Calculated properties

Crystal, Space group, Theory, B0 [GPa]
TcSn4Ti14CeO40, P-1, r2SCAN, 194
Pd2IrTa, I4/mmm, r2SCAN, 261
TlSc3S5, P21/m, r2SCAN+rVV10, 42
CuCoO2, P63/mmc, r2SCAN+U, 201
Al8ZnPt4Ni6Hf, I4/mmm, PBEsol, 188
CuLiO2, P-1, r2SCAN+U+rVV10, 71
NaGeSiN3, Cc, r2SCAN+rVV10, 168
Co3Ni2Pt, C2, r2SCAN, 225
GaInCdS4, I-4, r2SCAN+rVV10, 40
W6Ta3CsSi18N36, P-6m2, r2SCAN, 75
silver subfluoride (Ag2F), -, r2SCAN, 96
Na12Nb4O17, P1, r2SCAN, 62